Simulation summary

1. ordered Sn₀.₃₇₅Si₀.₆₂₅ (space group P3m1): DFT (LDA) average DOS within approximately ±0.4 eV of the Fermi level 0.210 states/eV per atom
2. RhNiZn₂ (space group Fm3̄m), (1 1 0)-oriented surface, 4.1-Å-thick slab: vdW-DF3-opt2 average DOS within approximately ±0.2 eV of the Fermi level 1.147 states/eV per atom